First-principles data

B for Si in plane 4 (site 1, with 4 Si as neighbours) at a contact of amorphous Ti0.50Si0.50 on Si, sample 23 / PET-MAD (a learned potential, unrelaxed) / energy of segregation from the bulk: -0.0393 eV
Σ9(114) grain boundary in Mo with O at interstitial site 1 / PET-MAD (a learned potential) / segregation energy normalized by the number of defects: -2.10 eV / EGB: 0.25 J/m2 / excess volume per unit grain boundary area: 0.402 angstrom
insertion of SiH(NH2) into the H3Si–NH2 bond / OrbMol (a learned potential, on PBE0 structures) / prereactive complex binding energy: 34.80 kJ mol⁻¹ / insertion barrier relative to separated reactants: 13.96 kJ mol⁻¹ / ΔE_rxn: -152.45 kJ mol⁻¹
a Σ3(111) grain boundary in Mo with S for its tight atom / r2SCAN (on a learned potential's structure, coarse mesh) / segregation energy normalized by the number of defects: -2.75 eV / EGB: -0.274 J/m2